Simulation summary

Q: What does Boltzmann equation in r2SCAN give for AlIrO3 (aluminum iridium oxide) (space group P63/mmc, hexagonal) (temperature: 300)?
A: The BTE-calculated mean phonon thermal conductivity κph at 300 K using the r²SCAN functional is 116.61 W/m-K, the lattice thermal conductivity along the least conductive direction at 300 K (r2SCAN) is 39.0 W/m-K, the ratio of maximum to minimum directional lattice thermal conductivity at 300 K from the Boltzmann transport equation with the r2SCAN functional is 3.99, the r2SCAN Boltzmann-equation mean phonon linewidth relative to frequency at 300 K is 0.29 % and the off-diagonal fraction κOD/κL at 300 K (BTE, r2SCAN) is 0.18 %.

Task: estimate the strained cells' levels (r2SCAN, without spin-orbit coupling) result for Tl2CuCdScTe4 (space group Cm, monoclinic).
Answer: hole deformation potential 1.1 eV